* Li2ZnGeO4 (Pmn21), electrons: r2SCAN with spin–orbit coupling thermopower at 600 K for a doping level of 1e+18 cm⁻³ -466 μV/K, thermopower at 600 K for a doping level of 1e+19 cm⁻³ -271 μV/K, thermopower at 600 K for a doping level of 1e+20 cm⁻³ -105 μV/K
* K2UO4 (I4/mmm), electron transport: HSE06 with spin–orbit coupling thermopower at 600 K for a doping level of 1e+18 cm⁻³ -695 μV/K, thermopower at 600 K for a doping level of 1e+19 cm⁻³ -497 μV/K, thermopower at 600 K for a doping level of 1e+20 cm⁻³ -300 μV/K, thermopower at 600 K for a doping level of 1e+21 cm⁻³ -125 μV/K
* Ag3VO4 (I-42m), hole carriers: HSE06 with spin–orbit coupling thermopower at 600 K for a doping level of 1e+18 cm⁻³ 758 μV/K, thermopower at 600 K for a doping level of 1e+19 cm⁻³ 560 μV/K, thermopower at 600 K for a doping level of 1e+20 cm⁻³ 363 μV/K, thermopower at 600 K for a doping level of 1e+21 cm⁻³ 174 μV/K
* Ba3Te2Se (Immm), hole carriers: r2SCAN with spin–orbit coupling thermopower at 600 K for a doping level of 1e+18 cm⁻³ 602 μV/K, thermopower at 600 K for a doping level of 1e+19 cm⁻³ 406 μV/K, thermopower at 600 K for a doping level of 1e+20 cm⁻³ 225 μV/K, thermopower at 600 K for a doping level of 1e+21 cm⁻³ 93 μV/K
* AgAlSiO4 (I-4), holes: r2SCAN with spin–orbit coupling (remark: The holes are so heavy that they may hop rather than move in bands, which the calculation assumes) thermopower at 600 K for a doping level of 1e+18 cm⁻³ 843 μV/K, thermopower at 600 K for a doping level of 1e+19 cm⁻³ 644 μV/K, thermopower at 600 K for a doping level of 1e+20 cm⁻³ 446 μV/K, thermopower at 600 K for a doping level of 1e+21 cm⁻³ 247 μV/K
* rhombohedral AgTaO3 (R3c), electron transport: HSE06 with spin–orbit coupling thermopower at 600 K for a doping level of 1e+18 cm⁻³ -691 μV/K, thermopower at 600 K for a doping level of 1e+19 cm⁻³ -493 μV/K, thermopower at 600 K for a doping level of 1e+20 cm⁻³ -298 μV/K, thermopower at 600 K for a doping level of 1e+21 cm⁻³ -118 μV/K
* Ba(OH)2·H2O (Pmc21), electrons: r2SCAN with spin–orbit coupling thermopower at 600 K for a doping level of 1e+18 cm⁻³ -499 μV/K, thermopower at 600 K for a doping level of 1e+19 cm⁻³ -303 μV/K, thermopower at 600 K for a doping level of 1e+20 cm⁻³ -128 μV/K
* Ti2GeO6 (Ibam), electron transport: HSE06 with spin–orbit coupling thermopower at 600 K for a doping level of 1e+18 cm⁻³ -746 μV/K, thermopower at 600 K for a doping level of 1e+19 cm⁻³ -548 μV/K, thermopower at 600 K for a doping level of 1e+20 cm⁻³ -353 μV/K, thermopower at 600 K for a doping level of 1e+21 cm⁻³ -181 μV/K
* BaCaGeO4 (P21/m), electron transport: HSE06 with spin–orbit coupling thermopower at 600 K for a doping level of 1e+18 cm⁻³ -481 μV/K, thermopower at 600 K for a doping level of 1e+19 cm⁻³ -286 μV/K, thermopower at 600 K for a doping level of 1e+20 cm⁻³ -116 μV/K
* Ag2Ga2SeS3 (C2), hole carriers: r2SCAN with spin–orbit coupling thermopower at 600 K for a doping level of 1e+18 cm⁻³ 694 μV/K, thermopower at 600 K for a doping level of 1e+19 cm⁻³ 496 μV/K, thermopower at 600 K for a doping level of 1e+20 cm⁻³ 307 μV/K, thermopower at 600 K for a doping level of 1e+21 cm⁻³ 147 μV/K
* LiCa2SiN3 (P21/c), hole carriers: HSE06 with spin–orbit coupling thermopower at 600 K for a doping level of 1e+18 cm⁻³ 792 μV/K, thermopower at 600 K for a doping level of 1e+19 cm⁻³ 593 μV/K, thermopower at 600 K for a doping level of 1e+20 cm⁻³ 395 μV/K, thermopower at 600 K for a doping level of 1e+21 cm⁻³ 195 μV/K
* RbSc(SO4)2 (P-3m1), electron transport: r2SCAN with spin–orbit coupling thermopower at 600 K for a doping level of 1e+18 cm⁻³ -661 μV/K, thermopower at 600 K for a doping level of 1e+19 cm⁻³ -463 μV/K, thermopower at 600 K for a doping level of 1e+20 cm⁻³ -268 μV/K, thermopower at 600 K for a doping level of 1e+21 cm⁻³ -109 μV/K
* alpha-Mg2V2O7 (P21/c), electron transport: r2SCAN with spin–orbit coupling (remark: The electrons are so heavy that they may hop rather than move in bands, which the calculation assumes) thermopower at 600 K for a doping level of 1e+18 cm⁻³ -876 μV/K, thermopower at 600 K for a doping level of 1e+19 cm⁻³ -678 μV/K, thermopower at 600 K for a doping level of 1e+20 cm⁻³ -479 μV/K, thermopower at 600 K for a doping level of 1e+21 cm⁻³ -282 μV/K
* LaYO2Te (I4mm), holes: HSE06 with spin–orbit coupling thermopower at 600 K for a doping level of 1e+18 cm⁻³ 722 μV/K, thermopower at 600 K for a doping level of 1e+19 cm⁻³ 524 μV/K, thermopower at 600 K for a doping level of 1e+20 cm⁻³ 326 μV/K, thermopower at 600 K for a doping level of 1e+21 cm⁻³ 137 μV/K
* rhombohedral CsPbF3, electron transport: HSE06 with spin–orbit coupling thermopower at 600 K for a doping level of 1e+18 cm⁻³ -540 μV/K, thermopower at 600 K for a doping level of 1e+19 cm⁻³ -342 μV/K, thermopower at 600 K for a doping level of 1e+20 cm⁻³ -153 μV/K, thermopower at 600 K for a doping level of 1e+21 cm⁻³ -40 μV/K
* TeSeO4 (Cc), electron transport: r2SCAN with spin–orbit coupling thermopower at 600 K for a doping level of 1e+18 cm⁻³ -669 μV/K, thermopower at 600 K for a doping level of 1e+19 cm⁻³ -470 μV/K, thermopower at 600 K for a doping level of 1e+20 cm⁻³ -273 μV/K, thermopower at 600 K for a doping level of 1e+21 cm⁻³ -93 μV/K
* YCd4O(BO3)3 (Cm), hole carriers: HSE06 with spin–orbit coupling thermopower at 600 K for a doping level of 1e+18 cm⁻³ 740 μV/K, thermopower at 600 K for a doping level of 1e+19 cm⁻³ 541 μV/K, thermopower at 600 K for a doping level of 1e+20 cm⁻³ 344 μV/K, thermopower at 600 K for a doping level of 1e+21 cm⁻³ 154 μV/K
* LiB2N2H11 (P21/c), electrons: r2SCAN with spin–orbit coupling thermopower at 600 K for a doping level of 1e+18 cm⁻³ -710 μV/K, thermopower at 600 K for a doping level of 1e+19 cm⁻³ -512 μV/K, thermopower at 600 K for a doping level of 1e+20 cm⁻³ -315 μV/K, thermopower at 600 K for a doping level of 1e+21 cm⁻³ -128 μV/K
* Pb3Ti2O7 (I4/mmm), hole carriers: r2SCAN with spin–orbit coupling thermopower at 600 K for a doping level of 1e+18 cm⁻³ 609 μV/K, thermopower at 600 K for a doping level of 1e+19 cm⁻³ 411 μV/K, thermopower at 600 K for a doping level of 1e+20 cm⁻³ 216 μV/K, thermopower at 600 K for a doping level of 1e+21 cm⁻³ 70 μV/K
* LaBiOSe2 (P4/nmm), electron transport: HSE06 with spin–orbit coupling thermopower at 600 K for a doping level of 1e+18 cm⁻³ -272 μV/K, thermopower at 600 K for a doping level of 1e+19 cm⁻³ -306 μV/K, thermopower at 600 K for a doping level of 1e+20 cm⁻³ -123 μV/K
* Rb2TiSi3O9 (P63/m), hole carriers: HSE06 with spin–orbit coupling thermopower at 600 K for a doping level of 1e+18 cm⁻³ 820 μV/K, thermopower at 600 K for a doping level of 1e+19 cm⁻³ 622 μV/K, thermopower at 600 K for a doping level of 1e+20 cm⁻³ 424 μV/K, thermopower at 600 K for a doping level of 1e+21 cm⁻³ 229 μV/K
* Sr2Bi2O2Te3 (C2/m), hole carriers: HSE06 with spin–orbit coupling thermopower at 600 K for a doping level of 1e+18 cm⁻³ 540 μV/K, thermopower at 600 K for a doping level of 1e+19 cm⁻³ 346 μV/K, thermopower at 600 K for a doping level of 1e+20 cm⁻³ 176 μV/K, thermopower at 600 K for a doping level of 1e+21 cm⁻³ 59 μV/K
* CuPt-ordered Ga2AsP, electron transport: HSE06 with spin–orbit coupling thermopower at 600 K for a doping level of 1e+18 cm⁻³ -566 μV/K, thermopower at 600 K for a doping level of 1e+19 cm⁻³ -379 μV/K, thermopower at 600 K for a doping level of 1e+20 cm⁻³ -222 μV/K, thermopower at 600 K for a doping level of 1e+21 cm⁻³ -95 μV/K
* Mg2Al2Se5 (P-3m1), electron transport: r2SCAN with spin–orbit coupling thermopower at 600 K for a doping level of 1e+18 cm⁻³ -485 μV/K, thermopower at 600 K for a doping level of 1e+19 cm⁻³ -306 μV/K, thermopower at 600 K for a doping level of 1e+20 cm⁻³ -199 μV/K, thermopower at 600 K for a doping level of 1e+21 cm⁻³ -90 μV/K
* RbPrS2 (R-3m), hole carriers: HSE06 thermopower at 600 K for a doping level of 1e+18 cm⁻³ 682 μV/K, thermopower at 600 K for a doping level of 1e+19 cm⁻³ 484 μV/K, thermopower at 600 K for a doping level of 1e+20 cm⁻³ 292 μV/K, thermopower at 600 K for a doping level of 1e+21 cm⁻³ 141 μV/K
* NaNb3O8 (Ibam), electrons: HSE06 with spin–orbit coupling thermopower at 600 K for a doping level of 1e+18 cm⁻³ -676 μV/K, thermopower at 600 K for a doping level of 1e+19 cm⁻³ -478 μV/K, thermopower at 600 K for a doping level of 1e+20 cm⁻³ -281 μV/K, thermopower at 600 K for a doping level of 1e+21 cm⁻³ -103 μV/K
* CsCa(N3)3·H2O (P-1), holes: HSE06 with spin–orbit coupling (remark: The holes are so heavy that they may hop rather than move in bands, which the calculation assumes) thermopower at 600 K for a doping level of 1e+18 cm⁻³ 780 μV/K, thermopower at 600 K for a doping level of 1e+19 cm⁻³ 581 μV/K, thermopower at 600 K for a doping level of 1e+20 cm⁻³ 384 μV/K, thermopower at 600 K for a doping level of 1e+21 cm⁻³ 190 μV/K
* Ag3SbSe4 (I-42m), electron transport: HSE06 with spin–orbit coupling thermopower at 600 K for a doping level of 1e+18 cm⁻³ -274 μV/K, thermopower at 600 K for a doping level of 1e+19 cm⁻³ -124 μV/K, thermopower at 600 K for a doping level of 1e+20 cm⁻³ -79 μV/K
* B2 ZrRu (Pm-3m), hole carriers: r2SCAN with spin–orbit coupling (remark: The undoped crystal's own electrons and holes change the coefficient by 10 μV/K or more up to 10²¹ per cm³ at 300 K, up to 10²¹ at 600 K and up to 10²¹ at 900 K, and the second set's often at heavier doping and lower temperature too. Those values hang on the overlap, and on giving electrons and holes the same relaxation time. HSE06 gives these bands no gap) thermopower at 600 K for a doping level of 1e+18 cm⁻³ 7 μV/K, thermopower at 600 K for a doping level of 1e+19 cm⁻³ 7 μV/K, thermopower at 600 K for a doping level of 1e+20 cm⁻³ 7 μV/K, thermopower at 600 K for a doping level of 1e+21 cm⁻³ 8 μV/K
* C4H7ClN2Na2O4S (Imma), hole carriers: HSE06 with spin–orbit coupling thermopower at 600 K for a doping level of 1e+18 cm⁻³ 704 μV/K, thermopower at 600 K for a doping level of 1e+19 cm⁻³ 506 μV/K, thermopower at 600 K for a doping level of 1e+20 cm⁻³ 307 μV/K, thermopower at 600 K for a doping level of 1e+21 cm⁻³ 106 μV/K
* AgGaSnTe4 (I-4), electron transport: HSE06 with spin–orbit coupling thermopower at 600 K for a doping level of 1e+18 cm⁻³ -488 μV/K, thermopower at 600 K for a doping level of 1e+19 cm⁻³ -295 μV/K, thermopower at 600 K for a doping level of 1e+20 cm⁻³ -146 μV/K, thermopower at 600 K for a doping level of 1e+21 cm⁻³ -73 μV/K
* Bi2In4S9 (P21/m), electron transport: HSE06 with spin–orbit coupling thermopower at 600 K for a doping level of 1e+18 cm⁻³ -609 μV/K, thermopower at 600 K for a doping level of 1e+19 cm⁻³ -411 μV/K, thermopower at 600 K for a doping level of 1e+20 cm⁻³ -214 μV/K, thermopower at 600 K for a doping level of 1e+21 cm⁻³ -34 μV/K